We ran r2SCAN+rVV10 on hexagonal molybdenum disulfide (0001) grown on hexagonal tungsten diselenide (0001) and found that its W_sep is 0.386 J/m2, its shortest film–substrate distance is 3.59 Å and its dipole-induced potential shift at the interface is 0.220 eV.